formula	theory	remark	result
the reaction cyclo[C(CCHO)CCHCHCH]* + O* → cyclo[C(CCO)CCHCHCH]* + OH* on Rh(211)	r2SCAN+rVV10//rev-vdW-DF2	the same calculation in rev-vdW-DF2 missed its lab check; the slab's lower magnetic state isn't used	barrier height from the separately adsorbed reactants 1.42 eV
SiH3N(C(CH3)(NCH(CH3)2))(CH(CH3)2) adsorbed on Ni-terminated δ-Ni2Si(100) (axes b < a < c)	optB88-vdW//rev-vdW-DF2	the same calculation in rev-vdW-DF2 missed its lab check on binding energies	harmonic-oscillator adsorption free energy at 10 Pa, 200 °C -1.21 eV; harmonic-oscillator adsorption free energy at 10 Pa, 300 °C -0.88 eV; harmonic-oscillator adsorption free energy at 10 Pa, 400 °C -0.55 eV